Computed values

## InGa$_2$AlO$_6$ in R3, neutral point defect Al$_{\mathrm{In}}$, pure-element reservoirs, 40-atom supercell
RPBE results
remark: doubtful: it includes the strain energy of another functional's geometry
formation energy: -3.8 eV

## TaN in P63/mmc, neutral N vacancy, 36-atom cell, N-rich
DFT-PBE results
formation energy: 2.6 eV